{"compound": "amorphous W45Si30N25", "system": "melt-quenched", "method": "DFT-PBEsol", "remark": "its elements have begun to separate, so it may depend on the cell's size; a learned potential made the glass", "typical nearest N–N distance [Å]": 2.66, "typical N–Si distance (closest Si to each N) [Å]": 1.84, "typical N–W distance (closest W to each N) [Å]": 2.03, "typical nearest Si–Si distance [Å]": 2.50, "typical Si–W distance (closest W to each Si) [Å]": 2.50, "typical nearest W–W distance [Å]": 2.70}
{"compound": "Ru54Mo36N10 in amorphous form", "system": "liquid-quenched", "method": "DFT-PBEsol", "remark": "a learned potential made the glass", "typical nearest N–N distance [Å]": 3.14, "typical N–Mo distance (closest Mo to each N) [Å]": 2.03, "typical N–Ru distance (closest Ru to each N) [Å]": 2.04, "typical nearest Mo–Mo distance [Å]": 2.70, "typical Mo–Ru distance (closest Ru to each Mo) [Å]": 2.52, "typical nearest Ru–Ru distance [Å]": 2.56}